Calculated properties

Formula	Space group	Method	Result
orthorhombic VCu3Te2S2	Cmm2, no. 35	r2SCAN meta-GGA	bulk modulus 41 GPa
triclinic PbRbO2	P-1, no. 2	HSE06 hybrid DFT	computed band gap 2.73 eV
cubic ZnAgScY	F-43m, no. 216	r2SCAN meta-GGA	interband ε2 (0.5 eV) 37; interband ε2 (0.75 eV) 17; interband ε2 (1 eV) 14; interband ε2 (1.25 eV) 17; interband ε2 (1.5 eV) 15; interband ε2 (2 eV) 9.4
tetragonal Al2Ag4TiSc	P4/mmm, no. 123	r2SCAN meta-GGA	plasma frequency 3.89 eV; rms Fermi velocity 5.72 ×10⁵ m/s; resistivity times mean free path 19.1 ×10⁻¹⁶ Ω m²; lowest plasma frequency 3.85 eV; highest plasma frequency 3.91 eV; resistivity times mean free path along best axis 18.7 ×10⁻¹⁶ Ω m²
orthorhombic ZnCo2Zr2	Immm, no. 71	r2SCAN meta-GGA	mean Bader basin volume (Zr) 14.8 Å³; mean Bader basin volume (Co) 17.0 Å³; mean Bader basin volume (Zn) 15.6 Å³
hexagonal Ta3B2P	P6_3/mmc, no. 194	r2SCAN meta-GGA	states at Fermi level with spin-orbit coupling 0.18 per eV per atom; cohesive energy with spin-orbit coupling 7.24 eV/atom
rhombohedral Er4Ba3O9	R32, no. 155	r2SCAN meta-GGA	elastic constant (C11) 203 GPa; elastic constant (C12) 87.9 GPa; elastic constant (C13) 60.1 GPa; elastic constant (C33) 227 GPa; elastic constant (C44) 44.2 GPa; elastic constant (C14) -5.7 GPa
tetragonal Al2Ag6Sr	P4/mmm, no. 123	r2SCAN meta-GGA	mean Bader charge (Sr) 1.40 e; mean Bader charge (Ag) -0.45 e; mean Bader charge (Al) 0.66 e
Li2LaIO6	R-3	r2SCAN shifted to the HSE06 gap	refractive index at 589 nm (across c) 1.83; refractive index at 589 nm (along c) 1.89
orthorhombic MnSr2S3	Pnma, no. 62	r2SCAN meta-GGA	mean Bader basin volume (Sr) 18.9 Å³; mean Bader basin volume (Mn) 13.1 Å³; mean Bader basin volume (S) 31.2 Å³
tetragonal Pt6MnSb	P4/mmm, no. 123	r2SCAN meta-GGA	computed band gap 0.00 eV
tetragonal Al8Mn4Pr	I4/mmm, no. 139	r2SCAN meta-GGA	states at the Fermi level per eV per atom of its element (Pr 5d) 0.31; states at the Fermi level per eV per atom of its element (Mn 3d) 0.54; states at the Fermi level per eV per atom of its element (Al 3p) 0.14